crystal  case  method  remark  infrared intensity (per cell, field normal to the surface) [km/mol]
clean Si(001)-2×1  band of the rock of PH2 bonded to Si (one mode per cell) at the reacting site after the step PH3(g) → PH2* + H* (at the two atoms of one dimer (bare Si and bare C)), 2.4 nm² cell  PBEsol  not checked against measurements; the product may have lower forms  0.2
α-cristobalite SiO2(101) with 4.9 single silanols per nm²  band of the antisymmetric Si-Cl stretch of Cl bonded to Si (mixed with the skeletal bend at Si bonded to C, two Cl and O; one mode per cell) at the reacting site after the step O-H* + Si(nPr)Cl3 → O-Si(nPr)Cl2* + HCl, 1.6 nm² cell  rev-vdW-DF2  not checked against measurements; the product may have lower forms  4.9